DFT results

| compound | space group | method | maximum n-type thermoelectric figure of merit at 900 K (κ$_L$ scaled from 300 K) |
|---|---|---|---|
| chalcopyrite magnesium germanium diphosphide | - | derived from AMSET without the carriers' screening of phonons (r2SCAN's bands fitted to HSE06's, with spin-orbit coupling), and from the phonons' Boltzmann equation (r2SCAN) | 0.355 |
| monoclinic In$_5$S$_7$Tl | P2$_1$/m | derived from AMSET without the carriers' screening of phonons (r2SCAN's bands fitted to HSE06's, with spin-orbit coupling), and from the phonons' Boltzmann equation (r2SCAN+rVV10) | 0.944 |
| rhombohedral ordered ZnSe$_{0.25}$S$_{0.75}$ | R3m | derived from AMSET without the carriers' screening of phonons (r2SCAN's bands fitted to HSE06's, with spin-orbit coupling), and from the phonons' Boltzmann equation (r2SCAN) | 0.077 |
| beta-NaFeO2-type cadmium germanium nitride | - | derived from AMSET without the carriers' screening of phonons (r2SCAN's bands fitted to HSE06's, with spin-orbit coupling), and from the phonons' Boltzmann equation (r2SCAN) | 0.0492 |
| zincospiroffite (O$_8$Te$_3$Zn$_2$) | - | derived from AMSET without the carriers' screening of phonons (r2SCAN's bands fitted to HSE06's, with spin-orbit coupling), and from the phonons' Boltzmann equation (r2SCAN) | 0.223 |
| tetragonal BaSSe$_2$ | P$\bar{4}$2$_1$m | derived from AMSET without the carriers' screening of phonons (r2SCAN's bands fitted to HSE06's, with spin-orbit coupling), and from the phonons' Boltzmann equation (r2SCAN) | 0.687 |
| tetragonal Mg$_2$P$_4$PbSi | I$\bar{4}$ | derived from AMSET without the carriers' screening of phonons (r2SCAN's bands fitted to HSE06's, with spin-orbit coupling), and from the phonons' Boltzmann equation (r2SCAN) | 0.2 |
| monoclinic magnesium wolframate | - | derived from AMSET without the carriers' screening of phonons (r2SCAN's bands fitted to HSE06's, with spin-orbit coupling), and from the phonons' Boltzmann equation (r2SCAN+U) | 0.054 |
| rhombohedral BiMgO$_3$ | R3 | derived from AMSET without the carriers' screening of phonons (r2SCAN's bands fitted to HSE06's, with spin-orbit coupling), and from the phonons' Boltzmann equation (r2SCAN) | 0.12 |
| SrCaP2 | P-62m | derived from AMSET without the carriers' screening of phonons (r2SCAN's bands fitted to HSE06's, with spin-orbit coupling), and from the phonons' Boltzmann equation (r2SCAN) | 0.696 |
| cubic ordered In$_{0.875}$Al$_{0.125}$P | F$\bar{4}$3m | derived from AMSET without the carriers' screening of phonons (r2SCAN's bands fitted to HSE06's, with spin-orbit coupling), and from the phonons' Boltzmann equation (r2SCAN+rVV10) | 0.11 |
| orthorhombic ordered Sn$_{0.5}$Ge$_{0.5}$O$_2$ | Cmmm | derived from AMSET without the carriers' screening of phonons (r2SCAN's bands fitted to HSE06's, with spin-orbit coupling), and from the phonons' Boltzmann equation (r2SCAN) | 0.0226 |
| trigonal N$_3$Sc$_2$Y | P$\bar{3}$m1 | derived from AMSET without the carriers' screening of phonons (r2SCAN's bands fitted to HSE06's, with spin-orbit coupling), and from the phonons' Boltzmann equation (r2SCAN) | 0.303 |
| orthorhombic Ga$_2$InN$_3$ | Cmc2$_1$ | derived from AMSET without the carriers' screening of phonons (r2SCAN's bands fitted to HSE06's, with spin-orbit coupling), and from the phonons' Boltzmann equation (r2SCAN) | 0.0226 |
| rhombohedral La$_6$O$_{12}$W | R$\bar{3}$ | derived from AMSET without the carriers' screening of phonons (r2SCAN's bands fitted to HSE06's, with spin-orbit coupling), and from the phonons' Boltzmann equation (r2SCAN) | 0.0134 |
| tetragonal ordered MgGe$_{0.5}$Si$_{0.5}$P$_2$ | I$\bar{4}$ | derived from AMSET without the carriers' screening of phonons (r2SCAN's bands fitted to HSE06's, with spin-orbit coupling), and from the phonons' Boltzmann equation (r2SCAN) | 0.26 |